Simulation summary

Task: estimate the r²SCAN+rVV10 with HSE06 band edges result for I41/a AgTcO4(101) on P-31m Li2ZrF6(10-10).
Answer: valence offset (film less substrate) 3.41 eV and conduction offset (film less substrate) -3.06 eV